{"compound": "ordered Cd1.5Mg0.5SnO4", "space_group": "Pm", "system": "biaxial ε_∥ = +1%, (100) plane", "method": "GGA-PBEsol", "average electron effective mass [m_e]": 0.17}
{"compound": "In6TeSe2S3", "space_group": "Cm", "system": "ε = -3.6% along [100], all other strain components zero", "method": "r²SCAN+D3(BJ)", "average electron effective mass [m_e]": 0.14}